Calculated properties

crystal & symmetry & case & theory & result \\
\hline
Ir₂B₃ & #194 & (101̄0) surface plane, 8.0 Å film & GGA-PBEsol & work function φ 5.26 eV \\
La₂Zn₃Ga₄Sn & #21 & - & r²SCAN & a-axis lattice constant 6.207 angstrom; b 6.216 angstrom; unit-cell parameter c 10.68 angstrom \\
Sc₂Se & #194 & (101̄0) surface plane, 9.2 Å film & r²SCAN & calculated energy gap 0.00 eV \\
GeSb2Te4 & R3m & Ru substituting for Ge, 1 in 4 & HSE & calculated highest occupied to lowest unoccupied eigenvalue gap 0.019 eV \\